Simulation summary

DFT-PBEsol predicts that IrAuCd4Al2 (space group R3m) has a calculated density of 9.603 g/cm3, an average nearest-neighbor distance of 2.699 Å, a cell parameter a of 4.360 Å, a c of 28.13 Å and a ⟨dNN⟩ (Au site, 6-fold coordination) of 2.877 Å.
PET-OMAD-S (machine-learned potential) gives B2 NiTi (space group Pm3̄m, No. 221) a GH of 30.17 GPa, a VRH-averaged elastic modulus E of 85.20 GPa, an elastic stiffness constant C11 of 178.1 GPa, an elastic stiffness constant C12 of 152.7 GPa and an elastic stiffness constant C44 of 53.19 GPa. Measurements on it find a Young's modulus of 83 GPa (austenite, approximate), a C11 of 180 GPa (B2), a C12 of 150 GPa (B2) and a C44 of 40 GPa (B2). Measurements on NiTi (phase not stated) find a shear modulus of 27 GPa (parent (austenite) phase).
DFT-r2SCAN predicts that Zn3S2Se (space group P3m1) has a formation energy per atom of -0.93 eV atom⁻¹.
RPBE gives NaLaRu₂O₆ (space group I4̄2m, No. 121) a magnetic moment of 0.37 μB/atom.
PBE+U gives Gd₅Sb₂O₁₀Br (space group C2/m, No. 12) a cell parameter a of 12.43 Å, a b-axis lattice constant of 5.743 Å, a c of 9.017 Å and a conventional unit cell angle β of 113.6 degrees.
DFT-PBEsol gives Cd2Zn2STe3 (space group Cm) a volume per atom of 28.2 Å3/atom.
r²SCAN+rVV10 predicts that TaWS₄ (space group P2/m, No. 10) has an average DOS within approximately ±0.2 eV of the Fermi level of 0.481 states/eV per atom.
rev-vdW-DF2 gives CrS₂ (space group P3̄m1, No. 164) (uniaxial strain ε = -2.4% along [11̄00]) a volume per atom of 16.6 Å3/atom.
DFT-r2SCAN gives Zr₂WTiSi₄ (space group Pm, No. 6) (uniaxial strain ε = -0.8% along [100]) a volume per atom of 15.9 Å3/atom.
DFT-PBEsol predicts that Hg₆S₃Se₂Te (space group Cm, No. 8) (in the Cd₆S₃Se₂Te lattice) has an average nearest-neighbor distance of 2.570 Å and a ⟨dNN⟩ (Hg site, 4-fold coordination) of 2.615 Å.
optB88-vdW predicts that Ca₂FeSbO₆ (space group P2₁/m, No. 11) (biaxially strained by +4.5% in the (100) plane) (remark: not the ground state) has a magnetic moment of 0.48 μB/atom.
r²SCAN+rVV10 predicts that YZrRh₄ (space group F4̄3m, No. 216) (at 15 GPa) has an average DOS within approximately ±0.2 eV of the Fermi level of 0.605 states/eV per atom.